Task: estimate the r2SCAN with independent particles and HSE06's gap result for Cd(SeCN)2 (space group P21/c) (gap: HSE06, wavelength: 589, thickness: 500).
Answer: independent-particle electronic dielectric constant 4.02